Crystal	Space group	System	Method	Remark	Result
monoclinic ZrO2	-	Cd_Zr center, overall spin moment 2 μB when the defect charge is +2, 1 μB when it is +1	r2SCAN meta-GGA	the same atoms are lower as another defect; one charge would lose its carrier to a band; depends on the cell's size; the host also self-traps holes; such energies were too low in their lab check	vertical photoionisation energy for hole release from charge state +2 0.18 eV
Si2Cl6* → 2 SiCl3* on Si-terminated NbSi2(10-12) with 13.7 nm⁻² of preadsorbed F	-	lateral cell area: 1.53 nm²	r2SCAN+rVV10//rev-vdW-DF2	the same calculation in rev-vdW-DF2 missed its lab check on clean surfaces' barriers; the surface itself rearranges; the barrier may be too high, as the path starts above the reactants' lowest state; the layer rearranges into a higher form than its reference, and a lower one may exist; may include a further rebuilding of the surface; no saddle, and the path may rise further	Ea along the proposed path (from the adsorbed reactant) 3.52 eV
Rh(111) (clean surface)	-	ordered monolayer of the sulfonic acid C8H18O3S (R-SO3H → RSO3* + ½ H2, R = octyl)	BEEF-vdW on rev-vdW-DF2 geometries	not checked against measurements; a small difference, which magnifies errors	ΔE_rxn per additional molecule for a coverage change from 3.22 to 4.02 nm⁻² (exothermic if negative) -1.1 eV; ΔE_rxn per additional molecule for a coverage change from 4.02 to 4.60 nm⁻² (exothermic if negative) -0.9 eV
the gas-phase ion-pair formation e⁻ + Ir(NMe2)3 → Ir(NMe2)2⁻ + NMe2⁺ (rearranged) + e⁻	-	-	ωB97M-V//ωB97X-D3(BJ)	not checked against measurements	thermodynamic threshold (T = 0 K) 7.61 eV
initially bare Ir(100), after adsorbing 6.8 S per nm²	-	1.18 nm² cell	r2SCAN+rVV10	-	total number of ruptured back bonds in the cell 0
initially bare GaAs(110), after adsorbing 4.4 HCl per nm²	-	1.35 nm² cell	HSE06//r2SCAN+rVV10	r2SCAN+rVV10 missed its lab check on level shifts	vacuum level offset between the modified and unmodified surfaces (modified minus unmodified), referenced to the bulk-like region of the slab 1.11 eV
amorphous InGaZnO_x (In/Ga/Zn molar ratio 5/1/3)	-	In atom (neighbours O at 2.07, 2.08, 2.20 and 2.23 Å; nearest metal Zn at 3.19 Å; 2.08 Å from the defect) with the most spin in its sphere at an O vacancy holding one H (charge 0; as H on metal; the missing O was bonded to 2 In and 2 Zn; nearest metals Zn at 2.0 Å, In at 2.1 Å, In at 2.1 Å, Zn at 3.2 Å and Zn at 3.5 Å)	HSE06 on r2SCAN geometries	a learned potential made the glass; it may ionize in a larger cell; this form is never the stable one in HSE06	integrated s spin density within the atom's PAW sphere 0.122 electrons; p spin population ρp inside the atom's PAW sphere 0.074 electrons; d-orbital spin population in the atom's PAW sphere 0.004 electrons
GaN	-	(Be_Ga–As_N) defect complex, charge -1, atom: Be with 3 N at 1.78 Å and 1 As at 2.12 Å, part of the defect	r2SCAN meta-GGA	-	ground-state Bader charge of Be 1.68 e
reaction Al(CH3CH(CH2)CH3)2Cl* → Al(CH3CH(CH2)CH3)Cl* + CH3CH(CH2)CH3* on Al/Cu-terminated θ-CuAl2(101)	-	-	harmonic transition-state theory on rev-vdW-DF2	this method missed its lab check on barriers	log10(k1/s⁻¹), forward step, T = 200 °C 8.4; log10(k1/s⁻¹), forward step, T = 300 °C 9.1; log10(k1/s⁻¹), forward step, T = 400 °C 9.6; log10 of the reverse reaction rate per site in s⁻¹ at unit coverages and 300 °C 8.3; log10 of the reaction probability per gas-surface collision at 300 °C 0.0
atomic O on the ferromagnetic Ni(111) surface	-	2 O* per cell, areal density 4.2 nm⁻², weakest-binding O at its minimum-energy site, other O* staying adsorbed	rev-vdW-DF2	-	signed vertical distance of O above the clean slab's top atoms 1.17 Å; O–Ni NN distance 1.83 Å; r(O···O) to the closest other O in the layer 4.28 Å; net charge on oxygen (Bader partitioning) -0.80 e; change in the slab's magnetic moment -0.8 μB
interstitial H near the interface of Si2N2O on Si(001)	-	0.8 Å into the amorphous Si2N2O from interface 1, bonded to 1 Si at charge +1, bonded to 1 Si at charge -1	HISS	one site in one model; includes a wider rearrangement of the stack; the same calculation in HSE06 missed its lab check	Et − Ev (+1/0), Si 0.83 eV; Et − Ev (0/-1), Si 1.11 eV
2H-WS2	-	V_W center, overall spin moment 0 μB when the defect charge is 0, 1 μB when it is -1	HISS	such values missed their lab check	spectral width of the emission at T = 0 K (h⁺ capture, initial q = -1) 0.10 eV
gas-phase oxidative addition of SiH2Cl2 to Ir(Me-amd)(CO)2 to give IrH(Me-amd)(SiHCl2)(CO)2	-	Me-amd: N,N'-dimethylacetamidinate	transition-state theory with Eckart tunneling on ωB97M-V//ωB97X-D3(BJ)	this method missed its lab check on rates; may be far slower at low pressure	log10 per-collision reaction probability (HPL, 100 °C) -9.9; log10 per-collision reaction probability (HPL, 200 °C) -9.1; log10 per-collision reaction probability (HPL, 300 °C) -8.6; log10 per-collision reaction probability (HPL, 400 °C) -8.2
alpha-quartz GeO2	P3121, trigonal	(Y_Ge–N_O) defect complex, charge 0, spin 1, about C1 symmetry, nucleus: O with 1 Ge at 1.70 Å and 1 Y at 2.08 Å, 2.91 Å from the atom with the most spin	r2SCAN on HSE06 geometries	-	¹⁷O quadrupole coupling constant -5.84 MHz; Voronoi atomic spin population ρ 0.028 electrons
antipolar Pbca ZrO2 (001) slab in vacuum (6 cation layers)	-	hkl for a 10.1 × 5.3 × 5.1 Å cell, adsorbate-free, 2 Zr → Al substitution + 1 O vacancy per 53 Å² cell, Al in cation layer 1 from the surface	r2SCAN on r2SCAN+rVV10 geometries	the same calculation in r2SCAN+rVV10 missed its lab check; the doped film is only metastable with the dopants in the middle; includes a rearrangement of a face with the dopants in the middle	ΔE_seg vs. mid-slab site (< 0 if segregation is favored) -0.977 eV per Al
a Si dangling bond (backed by two C and one O) near the interface of SiO2 on 3C-SiC(001)	-	0.8 Å into the 3C-SiC from interface 1, total charge 0, reaction: Si• + H2O → Si-OH + H	RPBE	one path at one site in one model; the bonds that change differ from those named; the products have a lower arrangement; not checked against measurements	energy of the final state with respect to the neutral dangling bond plus free H2O 2.48 eV
rearranged a-Si3N4 slab with NH2 and NH species	-	one impact of a neutral 35 eV Ar atom, impact along the surface normal, aimed at 0.1 Å from the centre of the broadest gap between the top-lying atoms, b = 1.87 Å relative to H 2.1 Å below the top and b = 0.54 Å relative to N 3.1 Å below the top, slab at 0 K	r2SCAN molecular dynamics	not checked against measurements; the slab is thin for this impact; one trajectory, not a mean; a learned potential made the glass	off-normal exit angle of the reflected Ar projectile 25 deg; Ar scattering angle on reflection (0 = undeflected) 155 deg
α-cristobalite SiO2(101) with 4.9 single silanols per nm²	-	band of the O-H stretch of weakly hydrogen-bonded OH bonded to Si (the lower in wavenumber of 2 such; one mode per cell) at the reacting site before the step O-H* + Ir(MeCp)(chd) → O-Ir(chd)* + MeCpH (chd = 1,3-cyclohexadiene), 1.6 nm² cell	DFT (PBEsol)	not checked against measurements	out-of-plane IR intensity per cell 14 km/mol
amorphous In-Ga-Zn oxide (In:Ga:Zn = 2:1:3)	-	O atom (bonded to 2 In, 1 Ga and 1 Zn; 3.38 Å from the defect) at interstitial H (charge +1; as a hydroxyl; nearest metals Ga at 2.4 Å, Zn at 2.6 Å, Zn at 2.7 Å, In at 2.7 Å and Ga at 3.0 Å)	r2SCAN meta-GGA	not checked against measurements; a learned potential made the glass; without the cell's charged background, about 0.2 eV higher per unit of positive charge; with the core hole its sign may differ	initial-state ΔBE(O 1s) vs. the O mean in the defect-free film 0.09 eV; initial-state ΔBE(O 1s) vs. the same atom without the defect 0.13 eV
OH/H-terminated Si(100)-(2×1) (one of each per dimer, all OH on the same side of the dimer row)	-	Ni atom (in C10H10Ni; bonded to 8 C) of reacted NiCp2 (inserted into a surface Si-Si bond), surface concentration Γ = 0.85 nm⁻²	r2SCAN on r2SCAN+rVV10 geometries	the surface is metastable, as it has a lower form; other products may be lower	ground-state Bader charge of Ni 0.57 e; final-state Bader charge of Ni, including the core-hole charge 0.63 e; Bader electrons gained by the adsorbate upon core-hole creation (overestimates the charge transfer) 0.29
one additional He atom incorporated in an amorphous Ti42Si8N50 matrix	-	in one simulation cell, at the highest saddle point of the most favorable long-range diffusion path, 1.88, 1.96 and 2.07 Å from neighboring Ti atoms, excluding zero-point energy	r2SCAN meta-GGA	not checked against measurements; for H in metallic glasses such barriers are mostly above the measured ones; a learned potential made the glass	permeation barrier per He atom with respect to He gas 2.99 eV; Ea for diffusion 2.51 eV
additional tantalum atom in the amorphous SiO2 matrix	-	net charge +1, mean of the cells	r2SCAN+rVV10 on r2SCAN geometries	the same calculation in r2SCAN missed its lab check; a learned potential made the glass; a lower path may be missing; an electronic state is unsure	barrier to diffuse 10 Å from its lowest-energy site 3.58 eV
InP	-	Ge_P center, charge 0, spin 1/2, about C1 symmetry, nucleus: P with 4 In at 2.56 to 2.59 Å, 4.11 Å from the atom with the most spin	HSE06 hybrid DFT	sensitive to the k-mesh; the isotropic part lacks core polarization	smallest-magnitude principal value of the ³¹P hyperfine tensor 14.8 MHz; median-magnitude eigenvalue of A(³¹P) 15.9 MHz; largest-magnitude eigenvalue of A(³¹P) 95.0 MHz
AlH(CH3)2* → Al(CH3)2* + H* on Al/Sc-terminated Al3Sc(111) with 2.5 acac per nm²	-	2.03 nm² cell, acac: acetylacetonate	rev-vdW-DF2	this method missed its lab check on clean surfaces' barriers; the layer rearranges into a higher form than its reference, and a lower one may exist; the clean surface was searched harder than the layer; it binds differently on the clean surface; the clean surface's cell may differ in width	difference in gas-referenced transition-state energy between the covered and clean surfaces (covered − clean) 0.52 eV
N_O point defect close to the interface of amorphous SiO2 on amorphous InGaZnO4	-	0.3 Å into the amorphous SiO2 from interface 1, at a site bonded to 1 In + 1 Si + 1 Zn, Fermi level at the VBM of amorphous InGaZnO4, against N2 molecules and O2 molecules	HSE06 hybrid DFT	one site in one model; includes a wider rearrangement of the stack; not converged with the cell's size; not checked against measurements	formation energy of the defect with charge q = +3 -0.55 eV; formation energy of the defect with charge q = +2 1.46 eV; formation energy of the defect with charge q = -1 6.98 eV
Bi5 cluster adsorbed on monolayer MoTe2	-	prior to any reaction with the substrate	rev-vdW-DF2	the same calculation in r2SCAN+rVV10 missed its lab check	flat-lying to heaped or upright conversion energy -0.89 eV
thermal ALD of CuAl on Al/Cu-terminated η2-CuAl(001) (axes b < c < a) from [Cu(Me-amd)]2, then Al(CH3CH(CH2)CH3)3	-	doses: 10 Pa for 2 s then 100 Pa for 10 s, with 5 s purges, Me-amd: N,N'-dimethylacetamidinate	a mean-field microkinetic model on optB88-vdW//rev-vdW-DF2 (worse than guessing on published processes)	this model missed its lab check; growth from the precursor alone may be false; the precursor already loosens a ligand as it lands; the model has no sink for the precursor's carbon, so any that stays limits growth; unlimited, CVD-like growth from an endless supply of gas, off the film's composition, with solid C favoured; the amount may depend on the film's assumed reach; the co-reactant alone keeps depositing its own metal	net Al growth per cycle at 400 °C 7.2e+06 atoms/nm²; net Cu growth per cycle at 400 °C 500 atoms/nm²
amorphous InGaZnO_x (In/Ga/Zn molar ratio 2/1/2)	-	Ga atom (with a share of the trapped electrons; neighbours O at 1.94, 1.96 and 1.97 Å; nearest metal Zn at 2.61 Å; 1.34 Å from the defect) at an O vacancy (charge 0; the missing O was bonded to 2 Ga and 1 Zn; nearest metals Ga at 1.3 Å, Zn at 1.9 Å, Ga at 2.7 Å, Zn at 2.8 Å and In at 3.4 Å)	r2SCAN ΔSCF	not checked against measurements; a learned potential made the glass; includes a lasting rearrangement of the glass	Ga 2p core-level shift (CLS) from the mean Ga binding energy in the pristine film -0.39 eV
gaseous Ir(C2H4)(CO)	-	name: carbonyl(ethylene)iridium	binary-encounter-Bethe (BEB) theory on G0W0 levels//ωB97X-D3(BJ)	not checked against measurements	Maxwellian electron-impact ionization rate coefficient at Te = 2 eV 1.1e-15 m³/s; Maxwellian electron-impact ionization rate coefficient at Te = 3 eV 6.2e-15 m³/s; Maxwellian electron-impact ionization rate coefficient at Te = 5 eV 3.1e-14 m³/s; Maxwellian electron-impact ionization rate coefficient at Te = 10 eV 1.3e-13 m³/s
Ge(100)-(2×1):H with one H per dimer atom	-	etch step (*Ge)2(*GeH)Ge(OH) + HF(g) → (*Ge)(*GeH)GeF(OH) + *GeH (HF breaking the Ge-Ge back bond), 1.28 nm² slab model	transition-state theory on RPBE//r2SCAN+rVV10	r2SCAN+rVV10 missed its lab check on barriers	log10 of the reaction rate per free site in s⁻¹ from the gas phase at 1 Torr and 25 °C -21.3; log10 of the reaction rate per free site in s⁻¹ from the gas phase at 1 Torr and 250 °C -11.2; log10 of the reaction rate per free site in s⁻¹ from the gas phase at 1 Torr and 600 °C -5.7; log10 of the elementary-step rate constant in s⁻¹ from the adsorbed state at T = 25 °C -15.6; log10 of the elementary-step rate constant in s⁻¹ from the adsorbed state at T = 250 °C -3.7
InGaZnO4 with an amorphous structure	-	reaction In-O + H2S → In-SH + H-O of one molecule with one In-O bond, average of 3 typical bonds	rev-vdW-DF2 on r2SCAN+rVV10 geometries	the same calculation in r2SCAN+rVV10 missed its lab check on reaction energies; a learned potential made the glass; the search is unsure in glasses with a metal; many such bonds gave no path; at some sites the attacked bond doesn't fully break	energy of reaction from the separated gas molecule and glass, negative when energetically favored 2.37 eV
perovskite BaTiO3 with 1 Ba replaced by La and 1 O by N in a supercell of 8 formula units	-	most stable arrangement identified, unstressed, Cm (No. 8), pseudo-cubic frame a ≤ b ≤ c, mechanically clamped monodomain at 0 K	DFT-LDA	the same calculation in r2SCAN+rVV10 missed its lab check; the cell is polar, so this may be a frozen ferroelectric's response	Tr(ε_static)/3 136; static κ along the a axis 161; static permittivity εb 161; static k value in the c direction 85.5